compound & space group & case & theory & remark & result \\
\hline
alpha-gallium nitride & - & vacancy–Li defect pair (VN–LiGa), total spin moment of 0 μB in the +1 charge state and 1 μB in the 0 charge state & HISS + one-dimensional multiphonon theory with HSE06 coupling & one charge is never the lowest (negative U); such values missed their lab check badly, and real capture can be far faster & hole capture cross section by direct multiphonon emission at room temperature for the defect in charge state 0 1.6e-17 cm² \\
α-quartz silica & P3$_2$21, #154 & H–As defect pair ($\mathrm{H_{i}}$–$\mathrm{As_{Si}}$), spin state with total moment 1 μB for defect charge -1 and 0 μB for defect charge -2, metastable form of the defect at charge -2 & HISS + one-dimensional multiphonon theory with HSE06 coupling & it has rearranged away from the named sites; one charge is never the lowest (negative U); the pair isn't bound at some charges; the repulsion is overstated; such values missed their lab check badly, and real capture can be far faster & direct nonradiative multiphonon electron capture cross section at room temperature, initial charge state -1 1.3e-21 cm² \\
diamond cubic silicon & Fd$\bar{3}$m, #227 & substitutional Mg atom (MgSi), total spin moment of 3 μB in the +1 charge state and 2 μB in the 0 charge state & HSE06 + one-dimensional multiphonon theory & the spin is unsure; from an extrapolated curve; such values missed their lab check badly, and real capture can be far faster & hole capture cross section by direct multiphonon emission at room temperature for the defect in charge state 0 2.6e-14 cm²; hole capture cross section by direct multiphonon emission at 150 K for the defect in charge state 0 3.6e-14 cm²; hole capture cross section by direct multiphonon emission at 450 K for the defect in charge state 0 2e-14 cm²; direct multiphonon hole capture coefficient at room temperature for the defect in charge state 0 4e-07 cm³/s; apparent activation energy E$_σ$ for hole capture at charge 0, from the cross-section near 300 K -0.01 eV \\
monoclinic hafnia & - & vanadium dopant on a Hf site, total spin moment of 1 μB in the 0 charge state and 2 μB in the -1 charge state & HISS + one-dimensional multiphonon theory with HSE06 coupling & the host also self-traps holes; from an extrapolated curve; other routes probably dominate; such values missed their lab check badly, and real capture can be far faster & hole capture cross section by direct multiphonon emission at room temperature for the defect in charge state -1 1.9e-18 cm² \\